We ran B3LYP-D4/C-PCM on the intermediate in the aqueous oxidation of the Si-Si bond of SiF3-SiH2BH3⁻ (a cluster model of boron-doped silicon) by HO2⁻ (3 further explicit waters, etchant at 1 mol/L, multistep oxidation; at this point: adduct) (remark: continuum solvation is poor at so high a charge) and found that its Si–Si_LG distance (LG: leaving group) is 2.358 Å, its internuclear separation R(Si–O) of the new bond is 1.794 Å and its bond angle between the newly attached and departing groups is 88 °.

We ran ωB97M-V//r²SCAN+rVV10 on the reaction O-H* + WF6 → O-WF5* + HF (first ligand exchange) on La₂O₃ (0001) (hexagonal, hydroxylated, 10.0 OH/nm²) (in-plane supercell area 1.20 nm²) (remark: r2SCAN+rVV10 missed its lab check on barriers; a higher saddle may lie on the way; other bonds change too) and found that its relative energy of the transition state (zero = separated reactants) is -2.17 eV and its energy barrier of the reverse surface reaction, from adsorbed products is 0.86 eV.

We ran HSE06 on r²SCAN geometries on a Zn atom (bonded to 4 O; 2.74 Å from the defect) at interstitial H (charge -1; as H on metal; nearest metals Zn at 1.6 Å, Zn at 2.0 Å, Zn at 2.7 Å, Zn at 2.9 Å and Zn at 3.0 Å) in amorphous Ga-Zn mixed oxide with a molar Ga-to-Zn ratio of 1:2 (remark: such values missed their lab check; a learned potential made the glass; usually not the lowest form at this charge; includes a lasting rearrangement of the glass) and found that its ⁶⁷Zn quadrupolar coupling constant C_Q is 29.3 MHz.

When the reaction Hf* + 4 F* + 2 CO(g) → Hf vacancy + HfF4(CO)2(g) at a top Hf atom (originally bonded to 6 F; already out on the surface, 6.3 Å from its lattice site) on F-covered monoclinic HfO₂(1̄11), 18.3 F atoms/nm² (after surface restructuring, in a cell of 1.31 nm²) is calculated with ωB97M-V//r²SCAN+rVV10 (remark: not checked against measurements; the surface has many rebuilt forms, and lower ones may exist; the surface is metastable, as it has a lower form), the overall energy of reaction per atom etched is 2.03 eV.

When a Zn atom (bonded to 3 O and 1 H; to 4 O without the defect; 1.70 Å from the defect) at an O vacancy holding one H (charge -1; as H on metal; the missing O was bonded to 4 Zn; nearest metals Zn at 1.6 Å, Zn at 1.8 Å, Zn at 2.1 Å, Zn at 2.3 Å and Zn at 3.1 Å) in amorphous Ga-Zn mixed oxide with a molar Ga-to-Zn ratio of 1:5 is calculated with LAK on r²SCAN geometries (remark: such values missed their lab check; a learned potential made the glass; it may ionize in a larger cell; metals trap two of the electrons, and in HSE06 such forms are almost never as stable as charge +1), the ⁶⁷Zn quadrupolar coupling constant C_Q is 22.8 MHz.

We ran rev-vdW-DF2 on an interstitial O atom just below the stepped (211) surface of iridium (O coverage 5.5 atoms/nm² (4 per cell), most weakly bound atom at its most stable site 2.15–4.3 Å below the surface, the rest staying adsorbed) (remark: this method missed its lab check on pure metals) and found that its energy relative to adsorbed O is 3.33 eV.

When an In atom (bonded to 5 O at 2.10 to 2.21 Å) (the lower in coupling of 2 such) in amorphous In-Ga-Zn oxide (In:Ga:Zn = 10:1:1) (defect-free, quenched sample 7) is calculated with HSE06 on r²SCAN geometries (remark: such values missed their lab check, which had only other elements; a learned potential made the glass; the sign means little, as η is near 1), the C_Q(¹¹⁵In) is -159 MHz.

When the etch step (*Si)(*SiH)2Si• + IF5(g) → (*Si)(*SiH)2SiF + IF4(g) (the dangling bond taking F from IF5) on (110)-oriented silicon in which every top surface atom carries one H atom (A_cell = 1.25 nm²) is calculated with r²SCAN+rVV10, the Δμ_z per cell (TS − initial surface, z pointing out of the surface) is 0.11 e Å, the Hirshfeld charge on the reacting Si atom at the transition state is 0.06 e, the Hirshfeld charge on the reacting I atom at the transition state is 0.91 e, the Hirshfeld charge on the reacting F atom at the transition state is -0.15 e and the Δμ per cell along the outward normal (final minus initial surface, any gaseous product removed) is -0.09 e Å.